Calculated properties

[PBEsol ΔSCF on r2SCAN+rVV10 geometries] α-cristobalite SiO₂(101) surface with 4.9 Cl atoms per nm², C atom (in CH3AlCl; bonded to 3 H and Al) of reacted AlMe2Cl (split into CH3AlCl2 (with Cl from the slab, on Cl) and CH3 (on Si)), coverage 0.61 per nm² (remark: not checked against measurements; other products may be lower): C 1s core-level shift (CLS) referenced to C coordinated by 3 H and Al in the free AlMe2Cl molecule = -0.84 eV